Simulation summary

diamond cubic silicon in Fd-3m, no. 227, complex formed by a substitutional sulfur dopant and a substitutional carbon dopant, charge 0, C3v symmetry, local vibrational mode: the only one, 2-fold degenerate by PBEsol at r²SCAN's lattice => harmonic frequency calculated in the 64-atom host supercell with one k-point 792 cm^-1
α-cristobalite SiO2(101) slab bearing 4.9 single silanols (≡Si-OH) per square nanometer of surface, band of the rock of SiH2 bonded to I and O (mixed with the twist of SiH2 bonded to I and O; skeletal bend at SiH2 bonded to I and O; one mode per cell) at the reacting site before the step O-SiH2I* + H2O → O-SiH2(OH)* + HI (earlier: SiH2I2 binds at O-H and loses I as HI), cell area 1.6 nm² by GGA-PBEsol (remark: such values missed their lab check in r2SCAN+rVV10) => ν̃_harm 547 cm^-1